Simulation summary

[GFN1-xTB (tight binding)] ordered In0.5Ga0.5N in P4/mmm, no. 123: GaN–InN mixing energy (Fm-3m endmembers as reference) = -58.05 meV atom⁻¹